Computed values

We ran r2SCAN+rVV10 on ZrGeTe3 [Pnma] and found that its magnetic moment is 0.00 μB/atom.